With r2SCAN+rVV10, we obtain for Sn2BaTe2 (P-3m1, #164) a ρ of 4.93 g/cm3, a decomposition energy ΔEd (compound minus competing phases) of 160 meV atom⁻¹, an E_coh per atom of 3.63 eV atom⁻¹ and a DOS(EF) of 0.07 per eV per atom.

Calculations on La4N3F (R-3m, #166) with r²SCAN yield a ρ of 6.95 g/cm3, a decomposition energy ΔEd (compound minus competing phases) of 32 meV atom⁻¹, an E_coh per atom of 5.80 eV atom⁻¹ and a DOS(EF) of 0.32 per eV per atom.

With r2SCAN0, we obtain for Al5MnF18 (P-1, #2) a ρ of 3.19 g/cm3 and a decomposition energy ΔEd (compound minus competing phases) of 25 meV atom⁻¹.

Calculations on ZnLi2F4 (P4122, #91) with r²SCAN yield a ρ of 3.60 g/cm3 and an E_coh per atom of 4.08 eV atom⁻¹.

Calculations on ZrHfCS (P-3m1, #164) with r²SCAN yield a ρ of 8.58 g/cm3, a decomposition energy ΔEd (compound minus competing phases) of 1 meV atom⁻¹, an E_coh per atom of 7.18 eV atom⁻¹ and a DOS(EF) of 0.16 per eV per atom.

With r²SCAN, we obtain for Sc5Nb2B8C2H2 (R-3m, #166) (without spin polarization) a ρ of 4.52 g/cm3, an E_coh per atom of 6.16 eV atom⁻¹ and a DOS(EF) of 0.161 per eV per atom.

With r²SCAN, we obtain for InLiO2 (P2, #3) a ρ of 5.88 g/cm3, a decomposition energy ΔEd (compound minus competing phases) of 21 meV atom⁻¹ and an E_coh per atom of 4.34 eV atom⁻¹.

With r²SCAN, we obtain for Bi2Se3O12 (R-3, #148) a ρ of 4.39 g/cm3, a decomposition energy ΔEd (compound minus competing phases) of 17 meV atom⁻¹ and an E_coh per atom of 3.60 eV atom⁻¹.

With r²SCAN, we obtain for In2BeO4 (Pnma, #62) a ρ of 6.09 g/cm3 and an E_coh per atom of 4.97 eV atom⁻¹.

With r2SCAN+rVV10, we obtain for Sn2CuS4 (P4332, #212) a ρ of 4.82 g/cm3, a decomposition energy ΔEd (compound minus competing phases) of 37 meV atom⁻¹ and an E_coh per atom of 3.79 eV atom⁻¹.

Calculations on TlTi2OTe2 (P4/mmm) with r²SCAN yield a ρ of 6.71 g/cm3, an E_coh per atom of 4.54 eV atom⁻¹ and a DOS(EF) of 0.185 per eV per atom.

With r2SCAN+U, we obtain for Ba4Fe4PO32S7 (P1, #1) a ρ of 3.92 g/cm3 and a decomposition energy ΔEd (compound minus competing phases) of 24 meV atom⁻¹.